First-principles data

PBE0-D3(BJ)//ωB97X-D3(BJ) gives the reactant complex of the gas-phase abstraction Ga(CH3)3 + Br → Ga(CH2)(CH3)2 + HBr (doublet) (remark: not checked against measurements) a H_rel (298 K, separated reactants as zero) of -119.7 kJ mol⁻¹. r²SCAN + T-matrix and Boltzmann transport gives interstitial As in wurtzite ZnO in P63mc (charge +3, no free-carrier scattering, 1e20 defects/cm³) (remark: this method missed its lab check on dopants that give free carriers; the defect's scattering is probably a little low; the longest shear waves are probably too slow; its structure depends on the supercell's size) a ⟨τph-def⁻¹⟩ at 0.5 THz (IFC perturbation only) of 0.17 ns⁻¹ and a ⟨τph-def⁻¹⟩ at 1 THz (IFC perturbation only) of 4.3 ns⁻¹.